With AM05, we obtain for the Mg$_\text{Ti}$ defect (site 2 of 2) in titanium tantalum vanadium carbide Ti$_4$TaV$_3$C$_4$ (R3m) (1-in-8 replacement) a density of states within about 0.4 eV of the Fermi energy of 0.756 states/eV per atom.
Calculations on the neutral V$_\text{C}$ defect (site 2 of 5) in Mo$_2$TaSi$_2$C$_5$ (P3m1) (40-atom supercell) with DFT-r2SCAN yield a density of states within about 0.4 eV of the Fermi energy of 0.459 states/eV per atom.